| Crystal | Symmetry | System | Method | Remark | Result | measured |
|---|---|---|---|---|---|---|
| Rb6AlSb3 | P21/m | - | r2SCAN | - | electronic permittivity 6.10 | - |
| CoGeAs | Pmn21 | - | r2SCAN | the magnetic order is undecided | largest atomic moment 0.34 μB; magnetisation 0.06 T; size of the spin polarisation at Fermi level 18 %; lead of parallel spins over the best other order 1 meV per magnetic atom | - |
| Zr2N2Te | I4/mmm | - | r2SCAN+rVV10 | - | net magnetic moment 0.00 μB/atom | - |
| CsVF6 (cesium hexafluorovanadate(V)) | P63mc | - | r2SCAN+rVV10 | - | volume 19.5 Å³/atom | - |
| PtGeI4Br2 | P1 | - | rev-vdW-DF2 | - | net magnetic moment 0.00 μB/atom | - |
| IrO2H | Pnnm | - | optB86b-vdW | - | net magnetic moment 0.00 μB/atom | - |
| LiMnGe | P4/nmm | - | the learned potential PET-OMATPES, at its own relaxed structure and not DFT's | - | volume, as a learned potential alone relaxes it 17.83 Å³ per atom; formation energy, as a learned potential alone relaxes it -0.296 eV per atom; energy above rivals, as a learned potential alone relaxes it 49 meV per atom | - |
| antiperovskite Co3InN | - | - | PBE | - | formation energy -0.02 eV/atom | - |
| LaRh3Si2 | P6/mmm | - | r2SCAN | - | net magnetic moment 0.00 μB/atom | - |
| Na2PtH4 | I4/mmm | - | r2SCAN | - | net magnetic moment 0.00 μB/atom | - |
| Ti6AlGeH2 | Fm-3m | double counting: fixed, kelvin: 600 | PBEsol+DMFT at 600 K with a fixed double counting, paramagnetic | - | paramagnet's gap by DMFT 0.0 eV; mass enhancement by DMFT 1.2; electronic heat capacity coefficient γ by DMFT, per formula unit 42.4 mJ/(mol K²); paramagnet's largest lasting local moment along one axis by DMFT 0.2 μB; largest instantaneous local moment along one axis by DMFT 1.64 μB | - |
| CaZr2Zn6 | P6/mmm | - | PBE | - | net magnetic moment 0.00 μB/atom | - |
| RbAg2F7 | Pnma | - | HSE06 | - | computed least direct gap 2.52 eV | - |
| LiAlS2 (lithium aluminum disulfide) | Pna21 | - | r2SCAN | - | volume 19.8 Å³/atom | - |
| Ba3TiS5 | P63/mcm | - | r2SCAN+rVV10 | - | density 4.68 g/cm³; energy above competing phases 148 meV/atom; cohesive energy 5.07 eV/atom; states at Fermi level 0.18 per eV per atom | - |
| LiVO3 (lithium metavanadate) | C2/m | spin-unpolarized | r2SCAN+U | - | density 3.04 g/cm³ | LiVO3 (C2/c): density 3.005 g/cm³ (single crystal, Archimedes) |
| Rb2MnBr6 | Fm-3m | - | r2SCAN with spin-orbit coupling, self-consistent | - | self-consistent anisotropy constant K in r2SCAN -0.13 MJ/m³; self-consistent anisotropy energy per magnetic atom in r2SCAN -0.228 meV | - |
| Be2FeN2 | P-3m1 | - | r2SCAN | - | largest atomic moment 3.42 μB; magnetisation 0.00 T; lead of parallel spins over the best other order -34 meV per magnetic atom | - |
| LiCr2F6 | Cccm | - | r2SCAN+U | - | formation energy -2.87 eV/atom | - |
| Na2PtSe2 | Cmmm | - | r2SCAN+rVV10 | - | density 5.73 g/cm³; cohesive energy 3.65 eV/atom | - |
| AgTiCl6 | P21 | - | r2SCAN+U | - | largest atomic moment 0.32 μB; magnetisation 0.00 T; lead of parallel spins over the best other order -13 meV per magnetic atom | - |
| NaPrTiO4 | P4/nmm | - | HSE06 | 4f levels left out | computed least direct gap 4.36 eV | - |
| LiNiAsO4 | Imma | ion: Li, by: vacancy | the learned potential PET-OMat (on structures that it relaxed and DFT didn't) | - | migration barrier for Li by vacancies, by a learned potential 0.30 eV; migration barrier for Li by vacancies in all three directions, by a learned potential 3.01 eV | - |
| Ba2Hg7Te8 | P422 | - | r2SCAN | - | volume 34.4 Å³/atom | - |